Q: What does r2SCAN+rVV10 give for ordered ZnGa₀.₅Al₀.₅ in R3̄m?
A: The density is 6.11 g/cm³, the cohesive energy is 2.49 eV/atom and the states at Fermi level is 0.317 per eV per atom.

Q: What does r2SCAN+U give for NiTa₂O₆ in P321?
A: The density is 8.55 g/cm³ and the energy above competing phases is 24 meV/atom.

Task: estimate the r²SCAN result for MnPd₂ in Pnma.
Answer: density 9.98 g/cm³, energy above competing phases -14 meV/atom, cohesive energy 4.26 eV/atom and states at Fermi level 0.20 per eV per atom

Task: estimate the r²SCAN result for CoZn3 in P-6m2.
Answer: density 8.12 g/cm³, energy above competing phases 92 meV/atom, cohesive energy 2.26 eV/atom and states at Fermi level 0.53 per eV per atom

Task: estimate the r²SCAN result for SrCu2As2 in I4/mmm.
Answer: density 6.38 g/cm³, cohesive energy 3.66 eV/atom and states at Fermi level 0.349 per eV per atom

Q: What does r²SCAN give for Ba₄HfAs₄ in P4̄3n?
A: The density is 5.34 g/cm³, the energy above competing phases is -63 meV/atom and the cohesive energy is 4.26 eV/atom.

Task: estimate the r2SCAN+rVV10 result for Hf2O3Se in P21.
Answer: density 9.12 g/cm³, energy above competing phases 152 meV/atom and cohesive energy 7.24 eV/atom

Q: What does r2SCAN+rVV10 give for PbAl₂Te₄ in Cccm?
A: The density is 5.67 g/cm³, the energy above competing phases is 16 meV/atom and the cohesive energy is 3.44 eV/atom.